r2SCAN meta-GGA run on (102) tetragonal AgMg2AlSe4 surface in I-42m, no. 121 finished: ionization potential = 5.86 eV
r2SCAN+rVV10 run on SiSeS in Ima2, (010) surface finished: ionization potential = 6.09 eV
r2SCAN+rVV10 run on (010) monoclinic As2S3 surface in P21/c, no. 14 finished: ionization potential = 6.02 eV
r2SCAN+rVV10 run on (0001) rhombohedral TlBS2 surface in R-3m, no. 166 finished: ionization potential = 5.65 eV
r2SCAN+rVV10 run on (01-11) trigonal Hf2(CN2)N2 surface in P-3m1, no. 164 finished: ionization potential = 5.76 eV
r2SCAN meta-GGA run on (110) pyrochlore Y2Hf2O7 surface in Fd-3m, no. 227 finished: ionization potential = 5.83 eV
r2SCAN+rVV10 run on (102) tetragonal CuBe2GaTe4 surface in I-42m, no. 121 finished: ionization potential = 5.12 eV
r2SCAN meta-GGA run on (100) orthorhombic Li2GeSe3 surface in Cmc21, no. 36 finished: ionization potential = 5.86 eV
r2SCAN meta-GGA run on (210) cubic Pb2ZrTiO6 surface in Fm-3m, no. 225 finished: ionization potential = 5.23 eV
r2SCAN+rVV10 run on (0001) hexagonal Bi2Si3O9 surface in P63/m, no. 176 finished: ionization potential = 4.74 eV
r2SCAN meta-GGA run on (0001) hexagonal ZnWN2 surface in P63/mmc, no. 194 finished: ionization potential = 4.38 eV
r2SCAN meta-GGA run on (11-1) monoclinic V5S8 surface in C2/m, no. 12 finished: ionization potential = 5.52 eV